Simulation summary

Q: What does PBE give for the (001) surface of η-AuSn4 (Ccce) (6.5 Å film)?
A: The vacuum work function is 4.05 eV.

Task: estimate the r2SCAN result for a Si-on-As substitution (site 3 of 3) in Ga6PNAs3Sb (P1, #1) (1-in-12 replacement).
Answer: near-Fermi-level density of states (DOS, window half-width ≈ 0.4 eV) 0.083 states/eV per atom

Q: What does PBEsol give for a neutral C vacancy (next to 5 Nb and 1 Ta) in Nb2TaC3 (I4/mmm, #139) (30 atoms/cell)?
A: The near-Fermi-level density of states (DOS, window half-width ≈ 0.4 eV) is 0.375 states/eV per atom.

Task: estimate the PBEsol result for a (001) film of VNi2 (about 8 Å thick).
Answer: a 2.497 Å, lattice constant b 3.518 Å, average nearest-neighbor distance ⟨dNN⟩ 2.458 Å and thickness between the outermost atoms 6.154 Å

Task: estimate the HSE06 result for the (001) surface of rutile VO2 (P42/mnm) (5.6 Å film).
Answer: maximum local spin moment 1.042 Bohr magnetons

Q: What does PBE give for SnGe2Se2Te (P3m1, #156)?
A: The incompressibility is 33 GPa.

Task: estimate the PET-MAD-S 1.6 (machine-learned potential) result for a neutral Ga vacancy in CuPt-ordered GaInSb2 (pure-element reservoirs, 28-atom supercell).
Answer: ΔEf 2.39 eV

Q: What does PBEsol give for AlGaP2 (P-4m2)?
A: The AlP–GaP mixing energy (F-43m endmembers as reference) is 4.162 meV per atom.

Q: What does PBE give for an O-on-N substitution in wurtzite aluminum nitride (1-in-24 replacement)?
A: The calculated width of the largest electronic gap close to EF is 3.727 eV and the calculated highest occupied to lowest unoccupied eigenvalue gap is 0.000 eV.
Measurements on undoped AlN (hexagonal, P63mc) find a band gap of 5.9 eV (293 K).

Q: What does LDA give for the (100) facet of MnP-type nickel germanide (10.6 Å thick film)?
A: The vacuum work function is 4.72 eV.

Q: What does PBE give for a neutral Si vacancy in Ge7Si (P3m1) (32-atom cell)?
A: The calculated highest occupied to lowest unoccupied eigenvalue gap is 0.059 eV.

Q: What does r2SCAN give for the (11-20) surface of TiAl (P-6m2) (8.5 Å film)?
A: The calculated VBM–CBM gap is 0.00 eV.
Measurements on bulk TiAl (phase not stated) find a band gap of 0 eV (metallic, no gap).